Calculated properties

DFT-r2SCAN gives KY3F10 (space group Fm-3m) (at 300 K) a cubic forces at classical thermal displacements percent of harmonic of 18, a four phonon percent of heat carrying phonons scattering of 11 and a tunnelling percent of conductivity of 18.
DFT-r2SCAN gives CaCoN (space group P42/mmc) a calculated band gap of 0.19 eV.
DFT-r2SCAN gives AgMnSnS4 (space group No. 74) a mean on site force constant (Ag) of 59 N/m, a mean on site force constant (Mn) of 127 N/m, a mean on site force constant (Sn) of 164 N/m and a mean on site force constant (S) of 123 N/m.
HSE06 with spin–orbit coupling predicts that holes in the valence band of La<sub>3</sub>PtGa<sub>5</sub>O<sub>14</sub> (space group P321, No. 150) (remark: The holes are so heavy that they may hop rather than move in bands, which the calculation assumes) has a highest power factor over relaxation time (300 K) of 5.5 ×10¹⁰ W/(m K² s), a highest power factor over relaxation time (600 K) of 3.9 ×10¹⁰ W/(m K² s) and a highest power factor over relaxation time (900 K) of 3.1 ×10¹⁰ W/(m K² s).
DFT-r2SCAN gives AgAlGe2O6 (space group C2/c) an electronic permittivity of 3.09, an ionic permittivity of 4.41, a refractive index of 1.76, a birefringence of 0.052, a reflectance below the gap of 0.076 and an electronic polarisability of 13.5 Å³ per formula unit.
r²SCAN and HSE06 gives EuBi<sub>2</sub>O<sub>4</sub>Cl (space group P4/mmm, No. 123) a static dielectric constant of 24.3.
DFT-r2SCAN gives Zr<sub>2</sub>RuPdSb<sub>2</sub> (space group I-42d, No. 122) a largest longitudinal e of 0.45 C/m², a largest longitudinal d of 3.4 pC/N, a largest shear d of 7.3 pC/N, a size of hydrostatic d of 0.0 pC/N, a largest longitudinal g of 15.7 mV m/N and a largest thickness coupling k2 of 0.4 %.
r²SCAN with spin–orbit coupling predicts that holes in the valence band of scheelite-type HfGeO<sub>4</sub> has a Seebeck coefficient at 600 K (doping 1e+18 per cm³) of 843 μV/K, a Seebeck coefficient at 600 K (doping 1e+19 per cm³) of 645 μV/K, a Seebeck coefficient at 600 K (doping 1e+20 per cm³) of 447 μV/K and a Seebeck coefficient at 600 K (doping 1e+21 per cm³) of 250 μV/K.
HSE06 with spin–orbit coupling gives conduction electrons in Ga<sub>2</sub>Si<sub>2</sub>O<sub>7</sub> (space group P2<sub>1</sub>/c, No. 14) a Seebeck coefficient at 300 K (doping 1e+18 per cm³) of -376 μV/K, a Seebeck coefficient at 300 K (doping 1e+19 per cm³) of -188 μV/K and a Seebeck coefficient at 300 K (doping 1e+20 per cm³) of -56 μV/K.
DFT-r2SCAN gives Sr<sub>2</sub>GdBiO<sub>6</sub> (space group P2<sub>1</sub>/c, No. 14) (at 300 K) a cubic forces at classical thermal displacements percent of harmonic of 16, a four phonon percent of heat carrying phonons scattering of 11 and a tunnelling percent of conductivity of 13.
DFT-r2SCAN predicts that Y<sub>3</sub>InO<sub>6</sub> (space group Cmc2<sub>1</sub>, No. 36) has a strongest Raman line of 563 cm-1, a strongest Raman line percent of area of 18, a strongest Raman line efficiency of 91 ×10⁻⁹ per cm per sr, a total Raman efficiency of 490 ×10⁻⁹ per cm per sr and a mean electronic permittivity of 4.12.
DFT-r2SCAN predicts that PbPdF<sub>4</sub> (space group I4/mcm, No. 140) has a mean phonon frequency (Pb) of 78 cm-1, a mean phonon frequency (Pd) of 184 cm-1 and a mean phonon frequency (F) of 262 cm-1.
HSE06 with spin–orbit coupling gives conduction electrons in kesterite-type Cu<sub>2</sub>MgSnSe<sub>4</sub> a Seebeck coefficient at 900 K (doping 1e+18 per cm³) of -422 μV/K, a Seebeck coefficient at 900 K (doping 1e+19 per cm³) of -248 μV/K and a Seebeck coefficient at 900 K (doping 1e+20 per cm³) of -143 μV/K.
HSE06 with spin–orbit coupling gives conduction electrons in ZrTe<sub>5</sub> (space group Cmcm, No. 63) a Seebeck coefficient at 300 K (doping 1e+18 per cm³) of -188 μV/K, a Seebeck coefficient at 300 K (doping 1e+19 per cm³) of -225 μV/K, a Seebeck coefficient at 300 K (doping 1e+20 per cm³) of -115 μV/K and a Seebeck coefficient at 300 K (doping 1e+21 per cm³) of -45 μV/K.
HSE06 with spin–orbit coupling predicts that holes in TaSe3 (space group P21/m) has a highest power factor over relaxation time (300 K) of 13 ×10¹⁰ W/(m K² s), a highest power factor over relaxation time (600 K) of 14 ×10¹⁰ W/(m K² s) and a highest power factor over relaxation time (900 K) of 11 ×10¹⁰ W/(m K² s).
DFT-r2SCAN gives Ni<sub>2</sub>PtSi<sub>4</sub> (space group R-3m, No. 166) (remark: In frozen waves, with the same functional and other k-points, the mode nearest to the one at 252 cm⁻¹ lies at 237, so that frequency is doubtful) a percent change of axes for 1 percent of volume (a) of 0.35 and a percent change of axes for 1 percent of volume (c) of 0.30.
DFT-HSE06 predicts that conduction electrons in KTbGeS<sub>4</sub> (space group P2<sub>1</sub>, No. 4) has a Seebeck coefficient at 600 K (doping 1e+18 per cm³) of -664 μV/K, a Seebeck coefficient at 600 K (doping 1e+19 per cm³) of -466 μV/K, a Seebeck coefficient at 600 K (doping 1e+20 per cm³) of -272 μV/K and a Seebeck coefficient at 600 K (doping 1e+21 per cm³) of -92 μV/K.
r²SCAN+rVV10 predicts that TlHgAsS<sub>3</sub> (space group Cmce, No. 64) has a rms displacement along one axis at 0 K (Tl) of 0.048 Å, a rms displacement along one axis at 0 K (Hg) of 0.047 Å, a rms displacement along one axis at 0 K (As) of 0.047 Å and a rms displacement along one axis at 0 K (S) of 0.058 Å.
DFT-r2SCAN gives Zn<sub>2</sub>InTaN<sub>4</sub> (space group Pmn2<sub>1</sub>, No. 31) a mean phonon frequency (Zn) of 173 cm-1, a mean phonon frequency (In) of 157 cm-1, a mean phonon frequency (Ta) of 183 cm-1 and a mean phonon frequency (N) of 537 cm-1.
r²SCAN with spin–orbit coupling gives conduction electrons in BaNb<sub>2</sub>O<sub>3</sub>(AsO<sub>4</sub>)<sub>2</sub> (space group R-3m, No. 166) a Seebeck coefficient at 900 K (doping 1e+18 per cm³) of -716 μV/K, a Seebeck coefficient at 900 K (doping 1e+19 per cm³) of -518 μV/K, a Seebeck coefficient at 900 K (doping 1e+20 per cm³) of -328 μV/K and a Seebeck coefficient at 900 K (doping 1e+21 per cm³) of -184 μV/K.
r²SCAN+rVV10 predicts that AgHg<sub>2</sub>InS<sub>4</sub> (space group Cm, No. 8) has a volume of 24.9 Å³ per atom.
DFT-r2SCAN predicts that Er(SeO3)Cl (space group Pnma) (at 300 K) has a cubic forces at classical thermal displacements percent of harmonic of 16, a four phonon percent of heat carrying phonons scattering of 20 and a tunnelling percent of conductivity of 10.
DFT-r2SCAN predicts that Li2PdH2 (space group I4/mmm) has a calculated band gap of 0.00 eV.
DFT-r2SCAN gives Se 3d core-level photoemission in nevskite (BiSe) (reference: 2H-NbSe2, in space group 194) a binding energy from the Fermi level of 54.00 eV, a binding energy shift of 0.90 eV, an initial state part of the shift of 0.92 eV and a screening part of the shift of -0.02 eV.